{"formula": "monoclinic ZrO₂(010) sandwiched between TiN(001) electrodes with an excess of 5.5 O atoms/nm²", "case": "N vacancy (4.3 Å into the electrode from the electrode's outer plane; nearest its centre are Ti at 2.1 Å, Ti at 2.2 Å and Ti at 2.2 Å) in a stack", "xc": "PBEsol on r²SCAN geometries", "remark": "atoms' shifts narrowly missed their lab check; one small model of the interface", "defect-induced initial-state Ti 2p core-level shift for one atom 2.1 Å from the defect center [eV]": -0.22, "defect-induced initial-state Ti 2p core-level shift averaged over 2 atoms at 2.2 Å from the defect centre, 3rd highest of the 3 groups at that distance [eV]": -0.34, "defect-caused initial-state shift of the Ti 2p binding energy averaged over the 2 atoms 2.2 Å from the defect's center that form the 2nd highest-valued of 3 sorts there [eV]": -0.29, "defect-induced Ti 2p BE shift without final-state effects (one atom 2.2 Å from the defect center, maximum signed value of the 3 site types there) [eV]": -0.15, "mean defect-induced chemical shift of the nitrogen 1s binding energy (initial state, 2 atoms at 2.9 Å from the defect centre) [eV]": 0.09, "mean defect-induced chemical shift of the nitrogen 1s binding energy (initial state, 6 atoms at 3.0 Å from the defect centre) [eV]": 0.06}
{"formula": "orthorhombic Hf0.5Zr0.5O2 between TiN(111) electrodes", "case": "interstitial O (2.6 Å into the electrode from the electrode's outer plane that the polarization points towards; nearest its centre are O at 0.0 Å, Ti at 1.9 Å and Ti at 1.9 Å) in a stack", "xc": "PBEsol on r²SCAN geometries", "remark": "atoms' shifts narrowly missed their lab check; one small model of the interface; a lower structure may be missing; the stack's own moments are left out", "initial-state contribution to the defect-induced Ti 2p binding-energy shift ΔEB, averaged over 2 atoms 1.9 Å from the defect center (algebraically lower of 2 distinct shifts at that distance) [eV]": -0.03, "initial-state Ti 2p BE shift due to the defect for the atom with the higher of 2 distinct values 1.9 Å from its center [eV]": 0.10, "defect-induced initial-state Ti 2p core-level shift for one atom 2.0 Å from the defect center [eV]": 0.36, "defect-induced N 1s core-level binding energy shift (initial-state approximation, single atom at 2.2 Å from the defect centre, lower-valued of 2 groups there) [eV]": -0.78, "change in N 1s binding energy on introducing the defect (initial-state model, 2-atom average for the higher-valued of 2 kinds of site 2.2 Å from the defect centre) [eV]": -0.38, "defect-induced initial-state N 1s core-level shift for one atom 2.3 Å from the defect center [eV]": -0.30}